1. AsO6PbSb [No. 149], +2.4% (0001) biaxial strain: PET-OMAD-S (machine-learned potential) E_strain 13.47 meV/atom, half-trace of the in-plane stress tensor (compression negative) 6.414 GPa